DFT results

Within r2SCAN, the (10-10) surface of YSc3Ni4 (R-3m) (5.1 Å film) is found to have a density of states within about 0.2 eV of the Fermi level of 0.799 states/eV per atom.
La2RhSn4 (Amm2) was studied in vdW-DF3-opt1, where its density of states within about 0.2 eV of the Fermi level equals 0.552 states/eV per atom.